DFT results

Crystal  Space group  System  Theory  Remark  log₁₀(N_vac/N_host) for a trapped S fraction of 0.5 at T = 100 °C  log₁₀(N_vac/N_host) for a trapped S fraction of 0.5 at T = 400 °C  log₁₀(N_vac/N_host) for a trapped S fraction of 0.5 at T = 800 °C
NbAl3  I4/mmm  S bound to the Al vacancy, most stable of the nonequivalent Al vacancy sites  r2SCAN+rVV10 on rescaled r2SCAN geometries  not checked against measurements  -63.1  -35.5  -22.7